DFT results

When SrCa4MgO6 (No. 12) is calculated with SCAN (remark: doubtful: it includes the strain energy of another functional's geometry), the energy of mixing ΔE_mix (reference states: SrCa5O6 and SrMg5O6, both in space group C2/m) is 40.08 meV per atom.